At the r²SCAN level, YRhBi (space group F-43m) shows a plasma energy of 4.26 eV, a square root of the mean-square Fermi velocity of 4.24 ×10⁵ m/s and a ρλ of 12.4 ×10⁻¹⁶ Ω m².
According to r²SCAN, TaRh2Ir8 (space group #12) has a plasma energy of 4.66 eV, a square root of the mean-square Fermi velocity of 3.64 ×10⁵ m/s, a ρλ of 9.07 ×10⁻¹⁶ Ω m², a smallest principal plasma frequency of 4.57 eV, a maximum plasma energy ħω_p of 4.74 eV and a figure of merit ρλ along the optimal transport axis of 8.44 ×10⁻¹⁶ Ω m².